First-principles data

## vanadium(III) chloride (VCl3) in P-31m, 2D sheet, 2 layers thick
PBEsol+SOC results
workfunction: 5.9 eV

## MgMo4Ir5 in P4/mmm, (110) facet, 3.9 Å thick layer
DFT-PBEsol results
workfunction: 4.7 eV

## YAu2In, (110) film, about 7 Å thick
DFT (r2SCAN) results
remark: doubtful
workfunction: 3.9 eV

## ZnInF6 in R-3, (11-20) facet, 5.3 Å thick layer
DFT (LDA) results
workfunction: 10.2 eV

## CaY3 in P63/mmc, (0001) facet, 11.4 Å thick layer
DFT (LDA) results
workfunction: 2.4 eV

## MgY2S3, (100)-oriented film, ≈8-Å-thick layer, film plane {110} in the underlying cubic frame, outermost Y exchanged for La
DFT (LDA) results
workfunction: 2.5 eV

## Ba2CuO4 in I4/mmm, (001) surface, 12.8 Å film
r2SCAN+D3(BJ)-ATM results
workfunction: 3.2 eV

## Hf2ZnIn in P4/mmm, (110) facet, 6.4 Å thick layer
MS-PBEl results
workfunction: 3.7 eV